| Crystal | Space group | System | Method | Remark | Energy of formation [eV] |
|---|---|---|---|---|---|
| La₃Sb₂S | P-3m1 | neutral Sbᵢ center, 24-atom cell, from the pure elements | MS-PBEl | doubtful: it includes the strain energy of another functional's geometry | 1.79 |
| Sc2CoSi2 | C2/m | neutral Sc vacancy (6-fold site), 30-atom cell, from the pure elements | r²SCAN+rVV10 | - | 3.32 |